compound  symmetry  case  theory  remark  result
IrSi  Pnma  solute Au atoms, chemical potentials bounded by the elemental phases or spontaneous vacancy formation, competing compounds not considered  optB86b-vdW on r²SCAN geometries  the same calculation in r2SCAN missed its lab check; this route is in doubt  Ir-rich equilibrium activation enthalpy of diffusion via V_Ir, with its most stable site as the zero of energy 4.47 eV; equilibrium activation energy Q for diffusion via Ir vacancies in the Si-rich limit, measured from its lowest-energy site 3.18 eV
IrO2  P4_2/mnm  solute Rh atoms, chemical potentials bounded by the elemental phases or spontaneous vacancy formation, competing compounds not considered  DFT-r2SCAN  this method missed its lab check  Ir-rich equilibrium activation enthalpy of diffusion via V_Ir, with its most stable site as the zero of energy 8.46 eV; equilibrium activation energy Q for diffusion via Ir vacancies in the O-rich limit, measured from its lowest-energy site 5.61 eV